First-principles data

A surface O atom (bonded to Hf, and to Hf of the adsorbate; accepting an H bond from O; 0.1 Å above the adsorbate-free surface's top heavy atom) beside the adsorbed product of the step O-Hf(OtBu)3* + H2O → O-Hf(OH)(OtBu)2* + tBuOH (earlier: Hf(OtBu)4 binds at O-H and loses OtBu as tBuOH) on hydroxylated m-HfO₂(1̄11) with terminal and bridging OH coverages of 2.3 and 2.3 nm⁻² (θ = 0.76 nm⁻²) was studied in HSE06 ΔSCF on r2SCAN+rVV10 geometries (remark: its lab check passed, but had no case like this; the product may have lower forms), where its O 1s core-level binding energy (CLBE, from the surface's pre-adsorption vacuum level, aligned to one measured peak) equals 535.01 eV and its O 1s binding energy shift relative to the substrate peak equals -0.18 eV.